Simulation summary

compound & system & functional & remark & +1/0 CTL referenced to the 4H-SiC VBM [eV] & +1/0 transition level below the CBM of 4H-SiC [eV] & trap energy E$_{T}$ − E$_{V}$ for the +1/0 transition, with respect to the a-SiO$_{2}$ valence band [eV] & trap level (+1/0) below E$_{C}$ of a-SiO$_{2}$ [eV] \\
\hline
Si on C's site near the interface of SiO2 on the polar faces of 4H-SiC (model 3) & 0.5 Å into the 4H-SiC from interface 2, the C face, (000-1), of 4H-SiC against SiO2, at a site bonded to 4 Si & DFT-HSE06 & one site in one model; includes a wider rearrangement of the stack; not converged with the cell's size; this method missed its lab check & 0.63 & 2.51 & 3.27 & 4.20 \\